Computed values

We ran RPA@PBEsol on Ti3Ni (P63/mmc) (remark: doubtful: it includes the strain energy of another functional's geometry) and found that its ΔH_mix from the P63/mmc end members Ti and Ni is -71.02 meV per atom.

We ran r2SCAN+D3(BJ)-ATM on the (101) facet of Cs2TeI4 (I4/mmm) (film thickness 19.3 Å) and found that its ionization energy is 5.1 eV.

When the (110) surface of RhAuCu2 (P4/mmm) (3.9 Å film) is calculated with TM, the D(E) averaged from about 0.2 eV below to about 0.2 eV above E_F is 1.408 states/eV per atom.

We ran r2SCAN on a neutral H interstitial in TlMnVBr6 (P312) (27-atom cell) and found that its D(E) averaged from about 0.4 eV below to about 0.4 eV above E_F is 0.200 states/eV per atom, its spin polarization P close to the Fermi level is 100 %, its net spin magnetization integrated over the cell is 22 μ_B and its maximum atom-resolved spin moment is 4.582 μ_B.

We ran HISS on the (110) facet of Ca5Ag (P4/mmm) (film thickness 8.0 Å) and found that its work function is 2.8 eV.

We ran HSE06 on the (001) facet of InNbO4 (indium niobate) (C2/m) (film thickness 13.3 Å) and found that its surface energy per unit area is 0.9 J/m2.

When the (100) surface of HfZrCN (I-4m2) (9.2 Å film) is calculated with HSE06 (remark: doubtful: it includes the strain energy of another functional's geometry), the surface energy per unit area is 1.6 J/m2.

We ran PBEsol on Zr2TiRuN4 (P21/m) and found that its atomic volume is 11 Å³ per atom.